Simulation summary

Compound & Symmetry & Functional & Remark & Formation energy from the elements [eV/atom] \\
\hline
tetragonal Ta2AgGa5 & P4/mmm & r2SCAN+rVV10+SOC & doubtful: it includes the strain energy of another functional's geometry & 0.0 \\
SrAgIn2 & R3m & WC & - & -0.3 \\
Mg2Sb3As & C2 & DFT-HSE06 & - & -0.3 \\
trigonal SrCa2Te3 & P-3m1 & DFT-HSE06 & doubtful: it includes the strain energy of another functional's geometry & -1.9 \\